compound  symmetry  system  method  calculated band-gap energy [eV]
HfSeH2  No. 166  biaxially strained by -3% in the (0001) plane  optB88-vdW  0.38